Calculations on RhSn2 (Fm-3m) with PBEsol yield a density of states within about 0.2 eV of the Fermi energy of 0.387 states/eV per atom, a mean carrier speed at the Fermi energy of 8.405 10⁵ m/s and a total-energy difference E − E_Fddd of -38.06 meV per atom. With LDA, we obtain for HgInAs (C2/m, No. 12) (+1.2% uniaxial strain parallel to [001]) a density of states within about 0.2 eV of the Fermi energy of 0.301 states/eV per atom.